DFT results

r2SCAN+rVV10 run on ordered Mg0.75Cd0.25Sb2 (space group P1, #1) finished: net magnetic moment μ = 0.00 μB per atom
r2SCAN run on Ba2 Pd1 (space group R-3m, #166) finished: net magnetic moment μ = 0.00 μB per atom
r2SCAN run on Al2 Ga3 La3 O12 (space group Ia-3d, #230) finished: net magnetic moment μ = 0.00 μB per atom
r2SCAN run on N3 Sc2 Zr1 (space group P6_3/mmc, #194) finished: net magnetic moment μ = 0.00 μB per atom